stannite Cu$_2$HgSiTe$_4$ (I-42m), +1% uniaxial deformation along [100]
functional: r²SCAN
strain energy per atom: 0.356 meV atom⁻¹
stress along the uniaxial loading direction (positive for tension): 0.429 GPa

rhombohedral NaRhF6 (R-3, no. 148), biaxially strained by -0.5% in the (0001) plane
functional: GGA-PBEsol
remark: doubtful: the cell may not be fully relaxed
strain energy per atom: 0.243 meV atom⁻¹

Ga$_6$AlBN$_4$As$_4$ (P1), (001) plane strained biaxially by -1.5%
functional: r²SCAN
strain energy per atom: 5.228 meV atom⁻¹
mean biaxial stress (tension positive): -3.615 GPa

NaCdF$_3$ (R3c), +2% strain along [11-20], no Poisson relaxation
functional: SevenNet-l3i5 (machine-learned potential)
strain energy per atom: 1.559 meV atom⁻¹
stress along the uniaxial loading direction (positive for tension): 1.651 GPa

Hg2CuTi-type Mn$_2$CoGe, (001) plane strained biaxially by -1.5%
functional: SevenNet-0 (machine-learned potential)
strain energy per atom: 0.585 meV atom⁻¹
mean biaxial stress (tension positive): -0.513 GPa

ferroelectric LiTaO3 (R3c), +3.38% shear strain between [0001] and [11-20]
functional: r²SCAN
strain energy per atom: 3.631 meV atom⁻¹
shear stress component: 3.320 GPa

Sn$_3$Mg$_2$Se$_2$Te$_3$ (Immm), +1.5% biaxial (001) strain at constant perpendicular cell length
functional: PET-MAD-S 1.6 (machine-learned potential)
strain energy per atom: 3.985 meV atom⁻¹
mean biaxial stress (tension positive): 1.472 GPa

Y$_3$PSb$_2$ (P-3m1), +1.5% biaxial (0001) strain at constant perpendicular cell length
functional: PET-OMAD-S (machine-learned potential)
strain energy per atom: 5.636 meV atom⁻¹
mean biaxial stress (tension positive): 2.237 GPa

C$_4$H$_4$GaI$_3$N$_2$ (P-1), (010) plane strained biaxially by -3.6%
functional: rVV10
strain energy per atom: 5.200 meV atom⁻¹
mean biaxial stress (tension positive): -1.308 GPa

triclinic Pb4Cu4TeSSe4 (P-1, no. 2), biaxially strained by +1.2% in the (100) plane
functional: MACE-MPA-0 (machine-learned potential)
strain energy per atom: 0.761 meV atom⁻¹
mean biaxial stress (tension positive): 0.405 GPa

HfCo4Ge6 (I-42m), +1% uniaxial strain along [110], other dimensions held
functional: MACE-MPA-0 (machine-learned potential)
strain energy per atom: 0.895 meV atom⁻¹
stress along the uniaxial loading direction (positive for tension): 1.938 GPa

LaBiO4 (C2/c), +1% uniaxial strain along [010]
functional: MACE-MPA-0 (machine-learned potential)
strain energy per atom: 0.524 meV atom⁻¹
stress along the uniaxial loading direction (positive for tension): 1.082 GPa